Calculated properties

monoclinic Cu₄Se₄O₁₅ (#6) was studied in r2SCAN+U+rVV10, where its density ρ equals 4.69 g/cm³.